formula	system	functional	remark	result
bare TiN(100) surface	reaction MoCl5 → MoCl4* + Cl* at a full inhibitor layer of 1-hexyne (bound by BuCCH → C6H9* + ½ H2; 5.6 per nm²), supercell area of 1.78 nm²	r²SCAN+rVV10	the inhibitors move aside, over an unknown barrier	QTAIM charge of the reacting Ti atom at the transition state 1.96 e; QTAIM charge of the reacting Mo atom at the transition state 1.62 e; QTAIM charge of the reacting Cl atom at the transition state -0.60 e
amorphous TiO2 with 4.1 OH per nm²	reaction [C5H7O2]* + HfCl4 → Cl* + [C5H7O2]HfCl3* at a full inhibitor layer of acetylacetone (enol) (bound by Hacac + OH* → C5H7O2* + H2O; 2.0 per nm²), 1.46 nm² cell	r²SCAN+rVV10	one patch of a glass that a learned potential made	QTAIM charge of the reacting Ti atom at the transition state 2.31 e; QTAIM charge of the reacting O atom at the transition state -1.27 e; QTAIM charge of the reacting Hf atom at the transition state 2.54 e; QTAIM charge of the reacting Cl atom at the transition state -0.71 e
clean C54-TiSi2(001)	reaction MoCl5 → MoCl4* + Cl* at a full inhibitor layer of acetic acid (bound by AcOH → C2H3O2* + H*; 3.2 per nm²), less one molecule per cell,, supercell area of 1.57 nm²	r²SCAN+rVV10	the slab has a lower form	QTAIM charge of the reacting Ti atom at the transition state 1.40 e; QTAIM charge of the reacting Si atom at the transition state -0.43 e; QTAIM charge of the reacting Mo atom at the transition state 1.21 e; QTAIM charge of the reacting Cl atom at the transition state -0.65 e